First-principles data

Task: estimate the DFT (PBEsol) result for SrPd2GeP [I4mm] (remark: without LO-TO splitting).
Answer: highest zone-center phonon frequency 275 cm⁻¹

Q: What does MS1 give for ordered Ta2Mo0.5W2.5 [P4/mmm, tetragonal]?
A: The volume is 16.3 Å³ per atom.

Q: What does HSE03 give for NiCaAsN [P4/nmm, tetragonal]?
A: The volume is 14.7 Å³ per atom.

Task: estimate the OFR2 result for NiRbSe2 [I-4m2, tetragonal].
Answer: density of states within about 0.2 eV of the Fermi level 0.709 states/eV per atom and mean Fermi velocity 3.898 10⁵ m/s

Q: What does SevenNet-l3i5 (machine-learned potential) give for AgNaF6 [R-3, rhombohedral]?
A: The volume is 14.8 Å³ per atom.

Q: What does HSE06 hybrid DFT give for Ti3Pb [P63/mmc]?
A: The lowest optical phonon at the zone centre (negative if imaginary) is 72.52 cm⁻¹.

Q: What does r2SCAN+SOC give for Nb2BaNaO6 [P4/mmm, tetragonal]?
A: The volume is 13.1 Å³ per atom.

Q: What does HSE06 hybrid DFT give for ZrAgZnIn [P4mm]?
A: The lowest optical phonon at the zone centre (negative if imaginary) is 83.03 cm⁻¹.

Task: estimate the PET-OMat-S (machine-learned potential) result for AlPtRuMg [F-43m, cubic] (remark: without LO-TO splitting).
Answer: highest zone-center phonon frequency 335 cm⁻¹

Task: estimate the DFT-LDA result for GaMg2Si [C2, monoclinic].
Answer: calculated band gap 0.00 eV

Q: What does r2SCAN meta-GGA give for Zr2Ge [P4/nmm, tetragonal]?
A: The density of states within about 0.2 eV of the Fermi level is 0.633 states/eV per atom.

Task: estimate the PET-OMat-S+D3(BJ) (machine-learned potential) result for Mo2WS4Te2 [Cm, monoclinic] (uniaxial strain ∥ [010]: +2%, transverse dimensions constant).
Answer: lowest optical phonon at the zone centre (negative if imaginary) 85.69 cm⁻¹